First-principles data

Crystal  System  Method  Remark  ⁶⁷Zn NMR quadrupolar coupling parameter C_Q [MHz]
amorphous InGaZnO<sub>4</sub> with a low mass density of 4.75 g cm⁻³  Zn atom (bonded to 4 O; 3.82 Å from the defect) at an O vacancy holding two H (charge 0; as two H on metals; the missing O was bonded to 2 In and 1 Ga; nearest metals Ga at 1.9 Å, In at 2.3 Å, In at 2.3 Å, In at 3.5 Å and Zn at 4.0 Å)  LAK on r2SCAN geometries  such values missed their lab check; a learned potential made the glass  22.4